First-principles data

With rev-vdW-DF2, we obtain for the reaction Ti(N(CH3)2)3Cp(g) + 2 SiHCl3(g) + 3 H2(g) → TiSi2(s) + 3 CH3NCH2(g) + 5/2 C2H4(g) + 6 HCl(g) (remark: this method missed its lab check, putting depositions too far uphill) a reaction energy (electronic) of 8.60 eV, a ΔG at 200 °C with each gas at 1 bar of 4.16 eV, a ΔG at 300 °C with each gas at 1 bar of 3.28 eV and a ΔG at 400 °C with each gas at 1 bar of 2.41 eV. With PBEsol (partly with r2SCAN force constants) + T-matrix and Boltzmann transport, we obtain for Mo_i in 4H-silicon carbide (4H phase, neutral defects at a density of 1×10^20 cm^-3, orientationally averaged) (remark: the same calculation in r2SCAN missed its lab check; from a small supercell, whose images affect the defect strongly; the force constants are rough) a lattice thermal conductivity reduction at 300 K of 67 % and an additional thermal resistivity at 300 K of 4.7 m K/kW. With transition-state theory on RPBE//r2SCAN+rVV10, we obtain for the ligand transfer O* + NbF5 → O-NbF4* + F*, which hands F to a top Hf atom (originally bonded to 5 O) on clean amorphous HfO2 surface (1.19 nm² slab cell) (remark: not checked against measurements; a higher saddle may lie on the way; a ligand has nearly transferred in the adsorbed state; one patch of a glass that a learned potential made) a lg(k/s⁻¹) at 150 °C, reactant already adsorbed of 5.6, a lg(k/s⁻¹) at 250 °C, reactant already adsorbed of 6.9 and a lg(k/s⁻¹) at 350 °C, reactant already adsorbed of 7.9. Calculations on beta-tungsten monoboride (DFT-r2SCAN optimised structure, c0 < a0 < b0) with r2SCAN yield a ρλ along the a axis at constant λ of 8.93 ×10⁻¹⁶ Ω m², a ρ₀λ product along b (constant mean free path approximation) of 7.64 ×10⁻¹⁶ Ω m², a ρ₀λ product along c (constant mean free path approximation) of 5.68 ×10⁻¹⁶ Ω m² and a product of bulk resistivity and electron mean free path ρ0λ (constant λ, conductivity averaged over directions) of 7.16 ×10⁻¹⁶ Ω m². With PBEsol, we obtain for Pca2₁ ZrO2 with Ba on 3.12% and Nb on 6.25% of the cation sites (zero stress, single Zr29Nb2BaO64 SQS, single domain, axis 1 ∥ long axis, axis 3 ∥ P (fluorite reference)) (remark: not checked against measurements) a piezoelectric modulus d33 of -2.9 pm/V, a piezoelectric modulus d31 of -4.0 pm/V, a piezoelectric modulus d32 of -3.0 pm/V, a piezoelectric modulus d15 of -3.0 pm/V, a piezoelectric modulus d24 of 12.0 pm/V and an effective d33,f of a film clamped by its substrate, along c of -5.14 pm/V. Calculations on In–As oxidation by H2O2(aq) in InAs modeled as the In(OH)2(H2O)-AsH2 cluster (3 additional explicit water molecules, 1 M etchant, stepwise oxidation, alternative to the lowest pathway found) with ωB97M-V/SMD//B3LYP-D4 (remark: this method missed its lab check; probably too high, as this functional overestimates saddles with a long O-O bond; the metal has fewer neighbors than in many solids, so may react far more easily than its film; the metal may hold too few waters; ωB97M-V's barriers on metals are below measured ones) yield an overall free-energy barrier ΔG‡ (25 °C, largest climb from the reactants or any earlier minimum) of 128.9 kJ mol⁻¹. With transition-state theory on optB88-vdW//r2SCAN+rVV10, we obtain for the reaction [C6H5S]* + Mo(CO)6 → [C6H5S]Mo(CO)5* + CO at a full inhibitor layer of benzenethiol (bound by PhSH + OH* → C6H5S* + H2O; 2.7 per nm²) on a-Al2O3 with an OH site density of 7.2 sites/nm² (1.11 nm² periodic slab, gas held at 10 Pa) (remark: not checked against measurements; from a constrained structure, not a true saddle; one patch of a glass that a learned potential made; the slab has a lower form; with estimated vibrations) an activation energy of the reaction from the adsorbed state, from the local Arrhenius slope at 250 °C of 1.35 eV, a log10 of the first-order rate constant for reaction of the adsorbed species, in s⁻¹, at 250 °C of -0.7, a log10(k_rev/s⁻¹) at 250 °C of 6.0 and a base-10 logarithm of the reactive sticking coefficient, 250 °C of -7.9. Calculations on an O atom (of a hydroxyl; neighbours Zn at 2.04 Å (which has 4 O), In at 2.10 Å (4 O); H at 0.992 Å; 0.99 Å from the defect) at interstitial H (charge -1; as a hydroxyl; nearest metals Zn at 2.6 Å, Ga at 2.7 Å, In at 2.7 Å, Zn at 2.8 Å and Ga at 2.8 Å) in amorphous InGaZnO4 (a-InGaZnO4) with HSE06 ΔSCF on r2SCAN geometries (remark: a learned potential made the glass; metals trap two of the electrons, and in HSE06 such forms are almost never as stable as charge +1; without the cell's charged background, about 0.2 eV higher per unit of positive charge) yield a ΔEB(O 1s) with respect to the pristine-film O average of 0.80 eV.